First-principles data

Task: estimate the a mean-field microkinetic model on r2SCAN+rVV10//rev-vdW-DF2 (worse than guessing on published processes) result for thermal ALD of Rh on Rh(111) from Rh(Me-amd)(CO)2, then CH3CH2I, then H2 (doses: 10 Pa for 2 s then 100 Pa for 10 s then 100 Pa for 10 s, with 5 s purges, Me-amd: N,N'-dimethylacetamidinate) (remark: this model missed its lab check; the model has no sink for the precursor's carbon, so any that stays limits growth; the slab's lower magnetic state isn't used; no growth of Rh; that may be false, as this functional puts deposition too far uphill).
Answer: net Rh growth per cycle (200 °C) 0.00 atoms/nm²

Task: estimate the a mean-field microkinetic model on optB88-vdW//rev-vdW-DF2 (worse than guessing on published processes) result for the [RhCl(CO)2]2/purge/SiH4/purge sequence for thermal RhSi ALD on MnP-structured RhSi(011) with Si termination (cell axes b < a < c) (doses: 10 Pa for 2 s then 100 Pa for 10 s, with 5 s purges) (remark: this model missed its lab check; growth from the precursor alone may be false; the model has no sink for the precursor's carbon, so any that stays limits growth; some by-products' volatility is assumed; saturation is unsure, as dense layers rebuild the surface; unlimited, CVD-like growth from an endless supply of gas; the amount may depend on the film's assumed reach).
Answer: net Rh growth per cycle (400 °C) 42 atoms/nm² and net Si growth per cycle (400 °C) 56 atoms/nm²